Calculated properties

When Sc substituting for Nb (Sc_Nb) (site 2 of 2) in C4 Nb3 Zr1 (No. 166) (1 in 12) is calculated with GGA-PBE, the DOS within ~0.4 eV of E_F is 0.330 states/eV per atom.